Computed values

| compound | system | method | result |
|---|---|---|---|
| product complex of the gas-phase protolysis Ru(CH3)Cp(CO)2 + N2H4 → Ru(NH2NH)(CH3)(CO)2 + CpH | in the singlet electronic state | ωB97X-D3(BJ) | d(Ru–C) for the bond broken by the reaction 2.46 Å; MBO of the Ru–C bond that breaks in the reaction 0.68; d(H–N) for the bond broken by the reaction 2.54 Å; MBO of the H–N bond that breaks in the reaction 0.00; r(Ru–N) for the bond made in the reaction 2.05 Å; Mayer bond order for the ruthenium–nitrogen bond established in the course of the reaction 1.16 |
| an intermediate of the gas-phase reaction Ru(C2H5)Cp(CO)2 + Si(OH)3(Si(OH)3) → Ru(Si(OH)3)(C2H5)(CO)2 + Si(OH)3(cyclo[CHCHCHCHCH]) | singlet, whose only reacting bonds are the old Ru-C and the new Ru-Si; second reactant: a molecular model of an oxygen vacancy, which is an Si-Si bond; surface modeled: silica | ωB97X-D3(BJ) | d(Ru–C) for the bond broken by the reaction 2.18 Å; MBO of the Ru–C bond that breaks in the reaction 0.89; interatomic distance for the Si–Si bond that undergoes cleavage 3.11 Å; Mayer bond order of the silicon–silicon bond that breaks during the reaction 0.04; r(Ru–Si) for the bond made in the reaction 2.45 Å; Mayer bond order for the ruthenium–silicon bond established in the course of the reaction 0.68 |
| gas-phase protolysis Ru(CH3)Cp(CO)2 + CH3OH → Ru(CH3O)(CH3)(CO)2 + CpH | - | ωB97X-D3(BJ) | Ru–C bond distance (reacting bond, first reactant) 2.25 Å; Mayer bond index for the Ru-C bond that reacts in the first reactant 1.84; Hirshfeld charge of Ru in the first reactant 0.33 e; second reactant's reacting H–O bond length 0.96 Å; Mayer bond index for the H-O bond that reacts in the second reactant 0.98 |